{"formula": "Cs2K2Mg4Sb3As", "sg": "I4mm", "xc": "mBJ", "mean electron mass [electron masses]": 0.34}
{"formula": "V3Fe2", "sg": "P4/mmm, No. 123", "xc": "SevenNet-0 (machine-learned potential)", "volume [Å³ per atom]": 12.2}
{"formula": "SrZnGa", "sg": "P63/mmc, No. 194", "case": "Ag dopant on a Zn site (Ag_Zn), 1 out of 8", "xc": "DFT-PBEsol", "mean distance from the doped site to its 3 nearest neighbours [Å]": 2.674, "change in volume per atom [%]": 1.112}
{"formula": "ScSb3Se4TeS", "sg": "Pm, No. 6", "xc": "DFT (LDA)", "remark": "doubtful: it includes the strain energy of another functional's geometry", "energy of mixing from ScSb3Se4Te2 and ScSb3Se4S2 in the Pm structure [meV/atom]": 1.211}
{"formula": "RuNi3Al4", "sg": "P4/mmm, No. 123", "case": "(110)-oriented surface, 4.2 Å thick film", "xc": "DFT-HSE06", "density of states within about 0.2 eV of the Fermi level [states/eV per atom]": 0.466}
{"formula": "Cs2WO2F4", "sg": "C2/m, No. 12", "xc": "DFT-HSE06", "lattice constant a [Å]": 11.16, "lattice constant b [Å]": 6.277, "lattice constant c [Å]": 5.153, "density [g/cm³]": 5.134, "mean distance to the nearest neighbour [Å]": 2.166, "β of the conventional cell [°]": 92.40}
{"formula": "ordered BeSe0.5Te0.5", "sg": "I-42d, No. 122", "case": "(110)-oriented surface, 9.5 Å thick film", "xc": "GLLB-SC", "calculated band gap [eV]": 3.18}
{"formula": "Ta7NbN8", "sg": "P-6m2", "xc": "DFT-PBEsol", "density of states within about 0.4 eV of the Fermi level [states/eV per atom]": 0.179, "highest zone-centre vibration of the computed cell [cm⁻¹]": 672.0, "energy of mixing from NbN and TaN in the P63/mmc structure [meV/atom]": -1.913}
{"formula": "C15 TaV2", "sg": "Fd-3m", "case": "Pb substituting for Ta, 1 in 8", "xc": "SCAN", "density of states within about 0.4 eV of the Fermi level [states/eV per atom]": 1.039}
{"formula": "MgZrN2", "sg": "R-3m, No. 166", "xc": "DFT-PBEsol", "volume [Å³ per atom]": 11.3}
{"formula": "CdZnSi2P4", "sg": "I-4, No. 82", "case": "Au dopant on a Cd site (Au_Cd), 1 out of 5", "xc": "DD-PBE0", "remark": "doubtful: the moment doesn't fit the electron count, so bands are partly filled on this k-mesh", "calculated widest gap near the Fermi level [eV]": 1.239, "calculated gap between filled and empty levels [eV]": 0.000, "net spin moment of the cell [μB]": 0.750, "largest spin moment on one atom [μB]": 0.121}
{"formula": "Sc3Pd2Al4", "sg": "P-6", "xc": "TPSS", "density of states within about 0.4 eV of the Fermi level [states/eV per atom]": 0.450}
{"formula": "tistarite (dititanium trioxide)", "case": "Mn dopant on a Ti site (Mn_Ti), 1 out of 16", "xc": "DFT-HSE06", "remark": "doubtful: the run may have ended in a false, metastable or unconverged electronic or spin state", "net spin moment of the cell [μB]": 5}
{"formula": "ordered Ba0.5Ca0.5Te2", "sg": "P4/nbm, No. 125", "case": "(100)-oriented surface, 6.9 Å thick film", "xc": "r²SCAN+D3(BJ)-ATM", "calculated smallest direct gap [eV]": 1.571}
{"formula": "SrAgBi", "sg": "R-3m", "case": "(11-20) surface, 10.0 Å film", "xc": "BLYP", "work function [eV]": 2.89}
{"formula": "Hf5Zr2N2", "sg": "C2/m, No. 12", "xc": "DFT-r2SCAN", "density of states within about 0.2 eV of the Fermi level [states/eV per atom]": 0.836}